First-principles data

Calculations on FLaSe₂ [C2/m] with r²SCAN yield an E_hull of 74 meV per atom, an atomization energy per atom of 4.91 eV/atom and a ρ_calc of 5.72 g cm⁻³. With r2SCAN+rVV10, we obtain for Mg4In3Bi4 [Immm] an ε1 at 633 nm of 0.43 and an imaginary part of the dielectric function at 633 nm of 30. With r²SCAN, we obtain for P₂RhRuSr [I-4m2] an Im ε_inter at ħω = 0.5 eV of 16, an Im ε_inter at ħω = 0.75 eV of 7.6, an Im ε_inter at ħω = 1 eV of 13, an Im ε_inter at ħω = 1.25 eV of 15, an Im ε_inter at ħω = 1.5 eV of 14 and an Im ε_inter at ħω = 2 eV of 13. With r²SCAN, we obtain for Sc₅Tl₆ [Immm] a PDOS(EF) of scandium 3d orbitals per eV per atom of Sc of 0.78, a PDOS(EF) of thallium 6s orbitals per eV per atom of Tl of 0.030 and a PDOS(EF) of thallium 6p orbitals per eV per atom of Tl of 0.22. Calculations on NO₂SiY [Cmcm] with r²SCAN yield an E_hull of 3 meV per atom, an atomization energy per atom of 6.73 eV/atom and a ρ_calc of 4.18 g cm⁻³. With r²SCAN, we obtain for La2Pd3AuAs4 [P-4m2] an intensity reflection coefficient at 450 nm of 48 %, an intensity reflection coefficient at 550 nm of 47 %, an intensity reflection coefficient at 633 nm of 46 % and an intensity reflection coefficient at 650 nm of 45 %. With r²SCAN, we obtain for Pt₃Sn₂Sr [P6/mmm] a Pt 5d orbital occupancy per atom of 9.1, a DOS-weighted average of E − EF over occupied Pt 5d states of -3.54 eV, a Sn 5s orbital occupancy per atom of 1.4, a DOS-weighted average of E − EF over occupied Sn 5s states of -8.45 eV, a Sn 5p orbital occupancy per atom of 2.9 and a DOS-weighted average of E − EF over occupied Sn 5p states of -4.15 eV. Calculations on GaIrO₆Sr₂ [P2₁/c] with r²SCAN yield an abs(m_spin) on Ir (SOC) of 0.66 μ_B.